First-principles data

PbSnO3 in R-3, (11-20) surface, 10.9 Å film by r²SCAN+rVV10 => conduction band minimum below the vacuum level 3.37 eV
VCo₈ in I4/mmm, neutral hydrogen interstitial (Hᵢ), calculated in a cell of 27 atoms by r²SCAN+rVV10 (remark: doubtful) => average DOS within approximately ±0.4 eV of the Fermi level 0.823 states/eV per atom, DOS spin polarization near E_F -59.46 %, net spin magnetization integrated over the cell 35.17 Bohr magnetons, max. atomic spin moment m_s 1.773 Bohr magnetons